Calculated properties

wurtzite GaN (P63mc), B on Ga's site next to Zn on Ga's site, charge -1, C1 symmetry, local vibrational mode: the 7th highest of 8, in a phonon gap by r2SCAN (remark: its lab check passed, but had no case like this) -> isotope shift of the harmonic wavenumber (¹⁰B in place of ¹¹B at the defect's B) 4.3 cm-1
alpha-aluminum(III) oxide, C(Al)-V(O) complex, charge +1, C1 symmetry, local vibrational mode: the 2nd highest of 2, mainly a stretch of O-C by r2SCAN (remark: its lab check passed, but had no case like this) -> isotope shift of the harmonic wavenumber (¹³C in place of ¹²C at the defect's C) -25.7 cm-1, isotope shift of the harmonic wavenumber (¹⁸O in place of ¹⁶O at an O 1.35 Å from the defect's C) -14.1 cm-1
cubic diindium trioxide, H(i) center, charge +1, C1 symmetry, local vibrational mode: the highest of 4, mainly a stretch of O-H by r2SCAN (remark: rough, as the stretch pulls hard on its neighbours) -> isotope shift of the harmonic wavenumber (D in place of the defect's H) -895.0 cm-1, harmonic H/D wavenumber ratio (D in place of the defect's H) 1.373, isotope shift of the harmonic wavenumber (¹⁸O in place of ¹⁶O at an O 0.99 Å from the defect's H) -10.8 cm-1
hafnon (hafnium(IV) silicate), Si(Hf) center, charge 0, Cs symmetry, local vibrational mode: the 3rd highest of 4, mostly of atoms other than the defect's Si, in a phonon gap by r2SCAN (remark: its lab check passed, but had no case like this; the structure may be metastable in r2SCAN) -> isotope shift of the harmonic wavenumber (¹⁸O in place of ¹⁶O at an O 1.79 Å from the defect's Si) -15.0 cm-1